Simulation summary

| Formula | Symmetry | Case | Theory | Largest paramagnetic-state d-shell local moment at long times [μB] | max. instantaneous d moment [μB] | Quasi-particle mass in units of the bare band mass |
|---|---|---|---|---|---|---|
| Ta2Co3Au2 | R-3m | (0001) facet, film thickness 6.6 Å | PBEsol+DMFT | 1.042 | 1.626 | 2.357 |